Compound, System, Functional, Remark, Average Mg–N bond length over 3 bonds to the defect Mg [angstrom], Total magnetic moment (spin contribution) [μB]
beta-Si3N4, "substitutional Mg on the Si site paired with a Si-on-N antisite defect, defect charge -2, near-Cs geometry, strictly C1", r2SCAN, further local modes may be missing, 1.918, 1